r2SCAN+rVV10 run on CdAlSbTe [R3m] finished: bulk over shear modulus = 2.24, longitudinal sound speed = 3.93 km/s, transverse sound speed = 2.08 km/s, mean sound speed = 2.32 km/s, Debye temperature = 219 K, minimum lattice thermal conductivity = 0.45 W/(m K)
r2SCAN+U run on orthorhombic CrWO₄ (chromium tungsten oxide) [Cmmm] finished: mean Bader charge (Cr) = 1.93 e, mean Bader charge (W) = 2.91 e, mean Bader charge (O) = -1.21 e